DFT results

amorphous ZrO₂ film on amorphous Al₂O₃, Zr atom (bonded to 6 O at 2.02 to 2.27 Å; 4.2 Å from the defect's centre; 4.9 Å into the amorphous ZrO2 from the interface) at interstitial H (charge +1; 2.4 Å into the amorphous ZrO2 from the interface) in a stack
functional: PBEsol ΔSCF on HSE06 geometries
remark: atoms' shifts narrowly missed their lab check; one small model of the interface
core-level shift (CLS) of Zr 3d from its mean binding energy inside the pristine (defect-free) amorphous ZrO₂: 0.12 eV
Zr 3d core-level shift in the initial-state approximation, relative to the average for atoms inside the amorphous ZrO₂ in the absence of the defect: 0.08 eV
ΔBE(Zr 3d), final-state component, w.r.t. avg. BE inside defect-free a-ZrO₂: 0.04 eV

gas-phase reaction MoCl4(NMe2) → MoCl4 + NMe2
functional: a collision-limit estimate on ωB97M-V//PBE0-D3(BJ)
remark: not checked against measurements; unsure, as CCSD(T) disagrees
log10 of an upper bound on the high-pressure rate constant in s⁻¹ at 200 °C: 1.4

HfZrO₄ (HZO) in Pc, monoclinic, aluminum atom occupying a hafnium lattice site adjacent to a lanthanum atom occupying a zirconium lattice site, polar orthorhombic phase, Hf and Zr in alternate (001) planes, charge -1, spin 1/2, about C1 symmetry, nucleus: Hf with 7 O at 2.02 to 2.35 Å, 3.65 Å from the atom with the most spin
functional: r²SCAN on HSE06 geometries
remark: this charge is never the stable one
∫(ρ↑ − ρ↓) dV over the atom's Voronoi cell: -0.002 electrons

indium gallium oxide (amorphous, 1 In per 1 Ga), O atom (bonded to 1 In and 2 Ga; 2.98 Å from the defect) at an O vacancy (charge 0; the missing O was bonded to 2 In and 1 Ga; nearest metals Ga at 1.6 Å, In at 2.0 Å, In at 2.3 Å, In at 3.6 Å and In at 3.7 Å)
functional: DFT-r2SCAN
remark: not checked against measurements; a learned potential made the glass; with the core hole its sign may differ
O 1s BE shift (initial state only) vs. mean O BE of the defect-free film: -0.03 eV
change in the atom's initial-state O 1s binding energy on introducing the defect: -0.05 eV

hydrogenated amorphous silicon (a-Si:H) containing 10% hydrogen (H₁₂Si₁₀₈ supercell), reaction Si-Si + CH3OH → Si-OCH3 + H-Si of one molecule with one Si-Si bond, at one 2.29 Å bond picked as typical, with the attacked Si bonded to 2 H and 2 Si, and the leaving Si to 4 Si at angles of 101°, 103° and 132° to the bond
functional: PBE0-D3(BJ) on r²SCAN+rVV10 geometries
remark: not checked against measurements; a learned potential made the glass; some cells of the glass have a lower form
pre-reactive complex energy relative to the separated reactants (free molecule and empty glass): 0.70 eV

CH₂C(O)CHCHCHCH* + O* → CH₂C(O)CHCHCHC* + OH* step on the (111) surface of Pt
functional: RPBE//rev-vdW-DF2
barrier height from the separately adsorbed reactants: 1.66 eV

4H-SiC(0001) passivated with one OH group per surface silicon, band of the bend of OH bonded to Si (mixed with the Si-O stretch of OH bonded to Si; the lower in wavenumber of 2 such; one mode per cell) at the reacting site after the step O-H* + SiMe3(NMe2) → O-SiMe3* + HNMe2, 1.0 nm² cell
functional: r²SCAN+rVV10
remark: not checked against measurements; an idealized termination; the product may have lower forms
per-cell infrared absorption intensity for light polarized normal to the surface: 15 km/mol

Ta(NH₂)I₅* → Ta(NH)I₅* + H* on the N-terminated ε-TaN(101̄1) surface
functional: rev-vdW-DF2
remark: this method missed its lab check; only an estimate, as no saddle converged
forward activation barrier from the adsorbed reactant: 0.31 eV

Ru(0001)-p(2×2)-O (θ = 1/4, hcp sites), C atom (bonded to 4 C; one of 2 alike) of intact adsorbed 2,2,6,6-tetramethyl-3,5-heptanedione (enol), coverage 0.57 per nm²
functional: RPBE ΔSCF on r²SCAN+rVV10 geometries
remark: not checked against measurements
core-level C 1s binding-energy shift (relative to C bonded to 4 C in gaseous Hthd, a mean over 2 such atoms, after adding the adsorbate-free surface's work function): -0.21 eV

wurtzite gallium nitride, silicon atom occupying a gallium lattice site adjacent to a gallium monovacancy, in its lowest form at each charge
functional: DD-r²SCAN
remark: the spin is unsure; not checked against measurements
charge-state transition level (0/−) referenced to the VBM: 1.79 eV
d(E_T − E_V)/dp, 0/-1 level: -1 meV/GPa
rate of change with pressure of E_C − E_T for the (0/-1) level: 39 meV/GPa

CH3N(CH3)CH2C(CH3)O adsorbed on Al/Ni-terminated NiAl(110) precovered with 6.4 O per nm², 0.94 nm² cell
functional: rev-vdW-DF2
remark: the surface itself rearranges; the layer rearranges into a higher form than its reference, and a lower one may exist; the search may have missed a lower arrangement of the layer
Bader net charge Q_ads: -1.17 e
adsorption-induced work function change: -1.46 eV
harmonic ν_max of the adsorbate: 3059 1/cm

c-boron arsenide, interstitial chromium (Crᵢ) diffusion, path: the lowest for long-range travel, charge +1
functional: DFT-PBEsol
remark: not checked against measurements
E_mig: 1.77 eV
pressure derivative of the migration barrier, dE_m/dP: 5.5 Å3
dE_m/dε for in-plane biaxial strain, (001) plane (ε > 0 in tension): -71 meV/%
minimum strain derivative of the migration barrier over orientations, uniaxial stress along [110] (tensile strain positive): -70 meV/%
largest (most positive) strain coefficient of the migration energy among orientations, under uniaxial tension along [110]: 0 meV/%